rev-vdW-DF2 gives monoclinic ordered Sn$_{0.5}$Ge$_{0.5}$Se$_{0.25}$Te$_{0.75}$ [No. 6] (-1.5% uniaxial strain along [100]) a lattice constant a of 4.501 Å, a lattice constant b of 4.284 Å, a lattice constant c of 11.95 Å, a density of 6.083 g/cm³, a mean distance to the nearest neighbour of 2.759 Å and a shortest distance from Se to its first shell of neighbours of 2.536 Å. DFT-r2SCAN gives cubic Cu$_2$O [No. 224] (+2.4% biaxial strain in the (111) plane) a calculated smallest direct gap of 0.730 eV. In experiments on unstrained Cu2O (Pn-3m), the band gap is 2.17 eV. DFT-PBE predicts that rhombohedral Na$_2$SnWO$_6$ [No. 148] has an electron effective mass of 0.56 m_e. PBE+D3(BJ) gives hexagonal ordered WS$_{0.5}$Se$_{1.5}$ [No. 187] (-3% uniaxial strain along [11-20], other dimensions held) an energy relative to the unstrained cell of 12.40 meV/atom and a uniaxial stress, positive in tension of -7.181 GPa. DFT-PBE predicts that rhombohedral TiNb [No. 166] has a volume of 18 Å³/atom. DFT-HSE06 gives rhombohedral Sc$_2$CaHfO$_6$ [No. 148] (at 3 GPa) a calculated band gap of 6.2 eV. DFT-PBE predicts that rhombohedral Mn$_2$Fe$_4$CdSn [No. 166] has a density of states within about 0.2 eV of the Fermi level of 1.285 states/eV per atom, a spin polarisation near the Fermi level of -41.31 % and a largest spin moment on one atom of 2.619 μB. revPBE predicts that trigonal ordered Mg$_{0.25}$Cd$_{0.25}$Zn$_{0.5}$O [No. 156] has an electron effective mass of 0.19 m_e.